DFT results

With the study of adsorption in HSE06 (starting from r²SCAN's structures), we obtain for the (111) surface of Cu3AuH [Pm-3m] an energy of adsorption of OH from the Heyd–Scuseria–Ernzerhof (HSE06) functional of 0.20 eV.

Calculations on a (100) slab of orthorhombic Lu2MnMo2O12 [Pbcn] (slab: large) with the study of adsorption in HSE06 (starting from r²SCAN's structures) yield an energy of adsorption of OH from the Heyd–Scuseria–Ernzerhof (HSE06) functional of 2.36 eV.

Calculations on a (001) slab of monoclinic LiBiO3 (lithium bismuthate) [C2/m] (slab: large) with the study of adsorption in HSE06 (starting from r²SCAN's structures) yield an energy of adsorption of OH from the Heyd–Scuseria–Ernzerhof (HSE06) functional of 2.58 eV.